Q: What does r2SCAN give for In2Sn5 (R-3m, no. 166)?
A: The ε′(633 nm) is -37 and the ε″(633 nm) is 25.

Q: What does r2SCAN give for Au5Zn6Ga (Cmmm, no. 65)?
A: The ε′(633 nm) is -20 and the ε″(633 nm) is 20.

Q: What does r2SCAN give for CrMnNi2 (I4/mmm, no. 139)?
A: The ε′(633 nm) is 10 and the ε″(633 nm) is 53.

Task: estimate the r2SCAN+rVV10 result for iridium ditelluride (C2, no. 5).
Answer: ε′(633 nm) 7.0 and ε″(633 nm) 18

Task: estimate the r2SCAN result for YMgCuZn (F-43m, no. 216).
Answer: ε′(633 nm) -4.8 and ε″(633 nm) 6.7

Task: estimate the r2SCAN result for MgZrRh (Pnma, no. 62).
Answer: ε′(633 nm) 1.4 and ε″(633 nm) 16

Task: estimate the r2SCAN result for Ta2MnFe3 (R-3m).
Answer: ε′(633 nm) 1.7 and ε″(633 nm) 35

Task: estimate the r2SCAN result for VMo2Al (Ama2, no. 40).
Answer: ε′(633 nm) 5.2 and ε″(633 nm) 30

Q: What does r2SCAN give for Ba2PtGa7 (P-4m2, no. 115)?
A: The ε′(633 nm) is -5.5 and the ε″(633 nm) is 24.

Q: What does r2SCAN give for Ca2PdZn7 (P-4m2, no. 115)?
A: The ε′(633 nm) is -19 and the ε″(633 nm) is 8.9.

Task: estimate the r2SCAN result for Mg2Pd2AgZn5 (P4/mbm, no. 127).
Answer: ε′(633 nm) -21 and ε″(633 nm) 13

Task: estimate the r2SCAN result for ScMg14Zn (P4/mmm, no. 123).
Answer: ε′(633 nm) -28 and ε″(633 nm) 15